Computed values

We ran vdW-DF3-opt2 on monoclinic Mg2ZrAgAuGa2 in P2/m, No. 10 (remark: doubtful: it includes the strain energy of another functional's geometry) and found that its formation energy referenced to the R-3m phases of Mg2ZrAu2Ga2 and Mg2ZrAg2Ga2 is 1.609 meV per atom.